r2SCAN run on monoclinic Ni3Pd3InSn in #6, -1% biaxial strain in the (010) plane finished: longest distance from In to its first shell of neighbours = 2.801 Å, strain normal to the (010) plane = 0.858 %
PET-OMat-S (machine-learned potential) run on tetragonal HfIrSb in #111 finished: bulk modulus = 144 GPa
r2SCAN run on Hf4SnS4Se6 in P3m1 finished: calculated smallest direct gap = 1.348 eV
rev-vdW-DF2 run on monoclinic ordered TaSe0.75S1.25 in #8, Cm order with 58% unlike pairs (remark: doubtful: it includes the strain energy of another functional's geometry) finished: energy of formation = -1.1 eV/atom
MACE-MPA-0 (machine-learned potential) run on tetragonal In6GaBi in #123, +3% biaxial strain in the (100) plane finished: volume = 27 Å³/atom
PBEsol run on tetragonal Ti8PdAuZn2 in #139 finished: bulk modulus = 136 GPa
PBEsol run on monoclinic LaY4ScO9 in #8 finished: mean electron mass = 1.18 m_e
HSE06 run on orthorhombic Cd2ZnSSe2 in #36, +2.4% uniaxial strain along [100] finished: volume = 26 Å³/atom
r2SCAN run on monoclinic HfCr3C2N2 in #12 finished: energy of formation = -0.3 eV/atom
HSE06 run on monoclinic CdGa4Sb4Se in #8 finished: mean distance from the Sb site to its 4 nearest neighbours = 2.663 Å
r2SCAN+rVV10 run on cubic NbCoCu4 in #216 (remark: doubtful: a missing or small moment may come from starting with too little spin, or none) finished: density of states within about 0.2 eV of the Fermi level = 0.378 states/eV per atom
PET-OMat-S (machine-learned potential) run on orthorhombic ZnCoO2 in #47 (remark: doubtful) finished: bulk modulus = 163 GPa
optB86b-vdW run on trigonal NbW2MoSe8 in #156 finished: density of states within about 0.4 eV of the Fermi level = 0.253 states/eV per atom
LDA run on tetragonal Co4Ga in #87 finished: net moment = 0.9 μB/atom
r2SCAN run on monoclinic TiWO4 in #12 finished: mean distance from the W site to its first shell of neighbours = 1.893 Å
LDA run on V4Ni in Fmmm finished: density of states within about 0.2 eV of the Fermi level = 1.394 states/eV per atom